Computed values

Calculations on half-Heusler BiPtSc with GGA-PBEsol yield an arithmetic mean of the Voigt and Reuss shear moduli of 46.45 GPa, a Hill Young's modulus EH of 122.2 GPa, a C11 of 164.8 GPa, a C12 of 83.16 GPa, a C44 of 50.64 GPa and a VRH Poisson's ratio of 0.316.